Computed values

| Crystal | Case | Method | Remark | Thermochemical threshold energy at 0 K [eV] |
|---|---|---|---|---|
| dissociative electron capture by gaseous GaH(NH₂) to give Ga(NH₂) + H⁻ | - | CCSD(T)//ωB97X-D3(BJ) | not checked against measurements | 0.55 |
| gas-phase dissociative electron attachment e⁻ + SbHMe → SbH + CH3⁻ | - | B2GP-PLYP-D3(BJ)//ωB97X-D3(BJ) | not checked against measurements | 2.20 |
| dissociative electron attachment to gas-phase SiF(NH₂) producing SiF⁻ and NH₂ | - | ωB97M-V//ωB97X-D3(BJ) | not checked against measurements | 3.95 |
| the gas-phase dissociative electron attachment e⁻ + BMe(OiPr) → BMe + OiPr⁻ | - | ωB97M-V//ωB97X-D3(BJ) | not checked against measurements | 2.90 |
| gas-phase dissociative electron attachment e⁻ + NEt2 → NEt⁻ + C2H5 | parent molecule: diethylaminyl radical | r2SCAN-D4//ωB97X-D3(BJ) | not checked against measurements | 2.63 |
| the gas-phase dissociative ionization e⁻ + SnH2(CF3) → SnH(CF3) + H⁺ + 2 e⁻ | - | ωB97M-V//ωB97X-D3(BJ) | not checked against measurements | 15.35 |
| gas-phase ion-pair formation e⁻ + SiMe2Et → SiMeEt⁺ + CH3⁻ + e⁻ | - | ωB97M-V//ωB97X-D3(BJ) | not checked against measurements | 10.15 |
| dissociative ionization of gaseous Ti(OH)₄ by electron impact to give Ti(OH)₃ + OH⁺ + 2 e⁻ | - | ωB97M-V//ωB97X-D3(BJ) | not checked against measurements | 17.32 |
| reaction HfCl₂(NH₃)(g) + e⁻ → HfCl₂⁻(g) + NH₃⁺(g) + e⁻ | - | B2GP-PLYP-D3(BJ)//ωB97X-D3(BJ) | not checked against measurements | 9.53 |
| gas-phase ion-pair formation e⁻ + AlCl3(NMe3) → AlCl2(NMe3)⁺ + Cl⁻ + e⁻ | - | B2GP-PLYP-D3(BJ)//ωB97X-D3(BJ) | not checked against measurements | 7.61 |
| F-atom loss on electron ionization of gaseous SnHF (products: SnH⁺ + F + 2 e⁻) | - | B2GP-PLYP-D3(BJ)//ωB97X-D3(BJ) | not checked against measurements | 12.17 |
| the gas-phase dissociative electron attachment e⁻ + InMeCl → InMe⁻ + Cl | - | PBE0-D3(BJ)//ωB97X-D3(BJ) | not checked against measurements | 2.62 |
| dissociative ionization of gaseous Co(CO)(NO)(PH₃) by electron impact to give Co(NO)(PH₃) + CO⁺ + 2 e⁻ | - | ωB97M-V//ωB97X-D3(BJ) | not checked against measurements; spin-contaminated | 15.55 |
| gas-phase dissociative electron attachment e⁻ + ScCl2(SMe) → ScCl(SMe)⁻ + Cl | - | PBE0-D3(BJ)//ωB97X-D3(BJ) | not checked against measurements | 4.05 |
| the gas-phase dissociative ionization e⁻ + TaCl2(NMe2) → TaCl2⁺ + NMe2 + 2 e⁻ | - | B2GP-PLYP-D3(BJ)//ωB97X-D3(BJ) | not checked against measurements; a ground state's spin is unsure | 11.88 |
| gas-phase dissociative electron attachment e⁻ + AcOMe → CH3OC(O)CH2 + H⁻ | parent molecule: methyl acetate | CCSD(T)//ωB97X-D3(BJ) | not checked against measurements | 3.47 |